At the r2SCAN meta-GGA level, a Zn atom (bonded to 4 O; 2.71 Å from the defect) at an O vacancy holding one H (charge +1; as H on metal; the missing O was bonded to 1 In, 1 Ga and 1 Zn; nearest metals Zn at 1.9 Å, In at 2.2 Å, Zn at 2.7 Å, Ga at 2.9 Å and In at 3.2 Å) in low-density amorphous InGaZnO4 (5.24 g/cm³) (remark: not checked against measurements; a learned potential made the glass; without the cell's charged background, about 0.2 eV higher per unit of positive charge; with the core hole its sign may differ) shows a Zn 1s binding energy shift without final-state effects, relative to the Zn average in the defect-free film of 0.28 eV and a Zn 1s binding energy shift without final-state effects, relative to the same atom in the absence of the defect of 0.23 eV.